{"formula": "cubic Mn8InCo15Si8", "sg": "#216", "xc": "mBEEF", "electronic density of states near the Fermi level (within about 0.4 eV) [states/eV per atom]": 0.271, "spin polarisation near the Fermi level [%]": 59.63, "max. atomic spin moment ms [μ_B]": 3.400}
{"formula": "hexagonal Ti2CAs", "sg": "#194", "xc": "PBEsol", "compression modulus [GPa]": 182}
{"formula": "In8Se7S", "sg": "R3m", "xc": "HSE06+D3", "calculated band gap [eV]": 1.24}
{"formula": "tetragonal V5Cr4Ni", "sg": "#123", "xc": "PET-OMAD-S (machine-learned potential)", "V/N [A^3/atom]": 11.9}
{"formula": "CaYO4", "sg": "Cm", "case": "(010) surface, 3.7 Å film", "xc": "LDA", "remark": "doubtful: it includes the strain energy of another functional's geometry", "specific surface energy [J/m^2]": 1.21}
{"formula": "hexagonal La6IrTe2", "sg": "#189", "xc": "MACE-MPA-0 (machine-learned potential)", "V/N [A^3/atom]": 30.3}
{"formula": "hexagonal Mg3La3AuIn2 (10-10)", "sg": "#189", "case": "6.6 Å film", "xc": "HSE06", "work function Φ [eV]": 2.69}
{"formula": "cubic Cs3CrF6", "sg": "#225", "xc": "PBEsol", "ΔEf [eV per atom]": -2.79}